Computed values

SCAN gives CoNi4Al2Si3 (Amm2) (remark: doubtful: it includes the strain energy of another functional's geometry) a ΔH_mix relative to CoNi4Al5 (Cmmm) and CoNi4Si5 (Cmmm) of -41.13 meV atom⁻¹.
SCAN predicts that Al1 Co1 Ni4 Si4 (Cmmm, #65) (remark: doubtful: it includes the strain energy of another functional's geometry) has a ΔH_mix relative to CoNi4Al5 (Cmmm) and CoNi4Si5 (Cmmm) of -14.55 meV atom⁻¹.